Task: estimate the r2SCAN+rVV10 result for cubic BN (space group F-43m).
Answer: highest phonon at Γ with LO-TO splitting 1305 cm⁻¹ and LO phonon at Γ 1305 cm⁻¹
In experiments on it, the zone-centre LO phonon is 1305 cm⁻¹ (cubic, zinc blende, 298 K, Raman scattering).

Task: estimate the RPBE result for rhombohedral Cr2O3 (space group R-3c).
Answer: highest phonon at Γ with LO-TO splitting 625 cm⁻¹

Q: What does HSEsol give for xenotime YPO4?
A: The highest phonon at Γ with LO-TO splitting is 1218 cm⁻¹.

Q: What does revPBE give for covellite CuS (space group P63/mmc) (remark: the same as without the splitting, since it is a metal in revPBE)?
A: The highest phonon at Γ with LO-TO splitting is 421 cm⁻¹.

Task: estimate the DFT-LDA result for orthorhombic YFeO3 (space group Pnma) (remark: the same as without the splitting, since it is a metal in LDA).
Answer: highest phonon at Γ with LO-TO splitting 632 cm⁻¹

Q: What does DFT (PBEsol) give for monoclinic K3YF6?
A: The highest phonon at Γ with LO-TO splitting is 463 cm⁻¹.

Task: estimate the HSEsol result for layered LiCoO2.
Answer: highest phonon at Γ with LO-TO splitting 754 cm⁻¹

Task: estimate the AM05 result for monoclinic BiMnO3 (space group C2/c) (remark: the same as without the splitting, since it is a metal in AM05).
Answer: highest phonon at Γ with LO-TO splitting 522 cm⁻¹

Task: estimate the PET-MAD, harmonic, on a structure that the potential relaxed and DFT didn't result for Si (remark: the same as without the splitting, since it has no polar mode).
Answer: highest phonon at Γ with LO-TO splitting 510 cm⁻¹
Experimentally, it has a zone-centre LO phonon of 520.2 cm⁻¹ (TO and LO equal, Raman).

Q: What does BEEF-vdW give for Ti2InC MAX phase (remark: the same as without the splitting, since it is a metal in BEEF-vdW)?
A: The highest phonon at Γ with LO-TO splitting is 619 cm⁻¹.

Task: estimate the vdW-DF-cx result for Ta2AlC MAX phase (remark: the same as without the splitting, since it is a metal in vdW-DF-cx).
Answer: highest phonon at Γ with LO-TO splitting 677 cm⁻¹

Q: What does revPBE+D3 give for orthorhombic Al2W3O12 (space group Pbcn) (remark: D3 may have made this false)?
A: The highest phonon at Γ with LO-TO splitting is 1031 cm⁻¹.

Task: estimate the B3LYP result for orthorhombic K3SbS4.
Answer: highest phonon at Γ with LO-TO splitting 381 cm⁻¹

Task: estimate the r2SCAN+D3 result for orthorhombic SrBi2Nb2O9 (space group Cmc21).
Answer: highest phonon at Γ with LO-TO splitting 895 cm⁻¹

Q: What does RPBE give for anatase TiO2?
A: The highest phonon at Γ with LO-TO splitting is 793 cm⁻¹.

Task: estimate the r2SCAN+D3 result for Mg3Al2Si3O12 (space group Ia-3d).
Answer: highest phonon at Γ with LO-TO splitting 1077 cm⁻¹